formula; space group; case; method; remark; result
the reaction Ir(MeCp)(cod)* → Ir(cyclo[C(CH2)CHCHCHCH])(cod)* + H* on Ir(211) precovered with 7.7 O per nm²; -; 1.82 nm² cell, cod: 1,5-cyclooctadiene; harmonic transition-state theory on rev-vdW-DF2; "this method missed its lab check on clean surfaces' barriers; an adsorbed state may be short-lived; may be too fast, as any rise to the separated fragments isn't counted"; "log10(k1/s⁻¹), forward step, T = 200 °C 0.9; log10(k1/s⁻¹), forward step, T = 300 °C 2.6; log10(k1/s⁻¹), forward step, T = 400 °C 3.8"
polar orthorhombic (Pca21) Hf0.5Zr0.5O2 with Ho on 12.5% of the cation sites and compensating vacancies on 3.12% of the O sites; -; stress-free, one quasi-random Hf14Zr14Ho4O62 cell, lowest unconstrained path found for polarization reversal in 32 formula units; r2SCAN+rVV10; not checked against measurements; polarization reversal barrier 66.6 meV per formula unit
extra H atom at an interstitial site near the amorphous HfO₂/amorphous SiO₂ interface; -; 4.0 Å into the amorphous HfO2 from interface 1, bonded to 1 O at charge +2, bonded to 3 Hf at charge -1, Fermi level at the VBM of amorphous HfO2, against H2 molecules; r2SCAN; "one site in one model; not checked against measurements"; defect formation energy in charge state +1 -2.32 eV
bare, unpassivated (101) surface of the anatase polymorph of TiO₂; -; Si atom (bonded to N and 3 C) of intact adsorbed SiMe3(NMe2), coverage 0.86 per nm²; r2SCAN ΔSCF on r2SCAN+rVV10 geometries; not checked against measurements; "Si 2p3/2 core-level shift relative to Si bonded to N and 3 C in gas-phase SiMe3(NMe2) 0.28 eV; initial-state effect on the silicon 2p3/2 binding-energy shift with respect to Si bound to N and 3 C in gas-phase DMATMS 1.41 eV; ΔEFS(Si 2p3/2) relative to Si bonded to N and 3 C in gaseous (dimethylamino)trimethylsilane -1.13 eV"
Rh(111) (clean surface); -; "surface Rh atom (bonded to 9 Rh, and to Zn of the adsorbate; level with the adsorbate-free surface's top heavy atom; one of 3 alike) beside the adsorbed product of the step ZnEt* → Zn* + Et* (earlier: ZnEt2 dissociates at its bond to Et), coverage 1.01 per nm²"; r2SCAN+rVV10; the product may have lower forms; "smallest bond length d(Rh–Rh) 2.64 Å; largest bonded Rh–Rh distance 2.75 Å; Rh–Zn bond length to the adsorbate 2.50 Å"
amorphous InZnO_x (In/Zn = 5/1); -; "O atom (bonded to 3 In and 2 Zn; 2.85 Å from the defect) at interstitial H (charge -1; as H on metal; nearest metals In at 1.8 Å, In at 1.9 Å, Zn at 2.2 Å, Zn at 3.5 Å and In at 3.5 Å)"; LAK on r2SCAN geometries; "such values missed their lab check; a learned potential made the glass; usually not the lowest form at this charge"; ¹⁷O quadrupolar coupling constant C_Q 1.30 MHz
free-standing (001) slab of monoclinic (P21/c) ZrO₂ with 6 cation layers; -; 2×1 cell, bare, doped with 1 Sn for Zr per 54 Å² cell, dopants in the middle layers; r2SCAN+rVV10; not checked against measurements; "solution energy (taking up rutile SnO2 and giving off monoclinic ZrO2) 0.350 eV per Sn; absolute difference in vacuum-level step between the doped and undoped films 0.20 eV"
hydroxylated monoclinic HfO₂ (1̄11) facet with 2.3 terminal OH and 2.3 μ-OH groups per nm²; -; "N atom (bonded to C and Mo; one of 2 alike) of intact adsorbed Mo(NtBu)2(NMe2)2, coverage 0.57 per nm²"; HSE06 ΔSCF on r2SCAN+rVV10 geometries; its lab check passed, but had no case like this; N 1s core ionization energy (relative to the vacuum level of the surface with no adsorbate, calibrated using one experimental peak) 402.19 eV
amorphous GaZnO_x (Ga/Zn = 2/1); -; O atom (neighbours Ga at 1.82 Å (which has 4 O), Ga at 1.97 Å (5 O), Ga at 2.11 Å (5 O), Ga at 2.24 Å (5 O)), defect-free, quenched sample 5, 1 eV broadening, energy scale calibrated to ZnO's measured peak; LAK with a full core hole on r2SCAN geometries; "such values missed their lab check; a learned potential made the glass"; "O K-edge onset energy (σ = 0.25 Mb) 532.33 eV; intensity-weighted mean energy of the O K-edge absorption (528–548 eV) 538.95 eV; O K-edge NEXAFS peak position (1st of 3) 535.4 eV; absorption peak position E_peak at the O K edge (peak 2 of 3) 539.0 eV; O K-edge XANES peak position (peak 3 of 3) 547.1 eV"
wurtzite AlN; -; (C_N–Vac_Al) defect complex, net spin 0 μB at charge +2 and 1 μB at charge +1; HSE06; "it has rearranged away from the named sites; the same atoms are lower as another defect; one charge is never the lowest (negative U); an unsure charge correction; such barriers missed their lab check, and real ones can be far lower"; "Eb,n (classical, CC diagram, q = +2 before capture) 1.74 eV; Marcus barrier for electron capture in charge state +2 0.59 eV; classical barrier to hole trapping by the defect in charge state +1, from configuration-coordinate curves 1.19 eV; hole capture barrier from Marcus theory (initial charge state +1) 0.59 eV"
gaseous Cr(CO)4(NCMe)⁻; -; doublet, rearranged, anion of: (acetonitrile)tetracarbonylchromium; ωB97X-D3(BJ); -; "closest Cr-C distance 1.843 Å; Cr–N distance 2.104 Å"
(110) slab in vacuum with 10 cation layers cleaved from bulk rock-salt ZnO (space group Fm-3m); -; 2×2 cell, with 3 HF taken up on each face per 51 Å² cell; r2SCAN+rVV10; not checked against measurements; "cation sublattice layer spacing L1–L2 (L1 at the surface, both faces averaged) 1.704 Å; cation sublattice layer spacing L2–L3 (L1 at the surface, both faces averaged) 1.440 Å; cation sublattice layer spacing L3–L4 (L1 at the surface, both faces averaged) 1.544 Å; cation sublattice layer spacing L4–L5 (L1 at the surface, both faces averaged) 1.482 Å; cation sublattice layer spacing L5–L6 (L1 at the surface, both faces averaged) 1.526 Å"
Ag interstitial in a-Ru₅₀Ti₅₀; -; relaxed from the largest voids, mean over sites; r2SCAN; "not checked against measurements; a learned potential made the glass; the glass settled further at some sites"; formation energy in the Ag-rich limit (bulk Ag reference) 1.34 eV
single-layer SnS-type PbGeS₂ with upper Ge/S and lower Pb/S atoms; -; relaxed from a polar start; HSE06 on r2SCAN+rVV10 geometries; "not checked against measurements; another form is lower than the polar one"; "in-plane 2D polarization 331 pC/m; change in electrostatic potential from the vacuum below to the vacuum above -1.386 V; effective charge per metal atom averaged over the polar displacement 4.1 e"
bare (110)-oriented surface of rutile-structured SnO₂; -; "Hf atom (in C9H17HfN2; bonded to 2 N and 5 C, and to O of the surface) of reacted HfCp(NMe2)3 (split into C9H17HfN2 (on O) and C2H6N (on Sn)), coverage 0.78 per nm²"; r2SCAN+rVV10; other products may be lower; "smallest bond length d(Hf–N) 2.04 Å; longest Hf–N bond length 2.12 Å; smallest bond length d(Hf–C) 2.47 Å; longest Hf–C bond length 2.54 Å; length of the Hf-O bond to the substrate 2.08 Å; perpendicular height above the outermost heavy atom of the adsorbate-free substrate 2.2 Å"
3C-SiC; F-43m; Mn on Si's site, neutral, 3 unpaired electrons, 1e20 defects/cm³; HSE06 (partly with r2SCAN force constants) + T-matrix and Boltzmann transport; "the same calculation in r2SCAN missed its lab check; leaves out scattering by the defect's spin or reorientation; rough, as its electronic state depends on the k-points; rough, as a distortion around the defect is nearly unstable"; "lattice thermal conductivity κL at room temperature in the mass-only approximation for defect scattering 342 W m-1 K-1; κL (300 K, defect IFC perturbation only) 101 W m-1 K-1"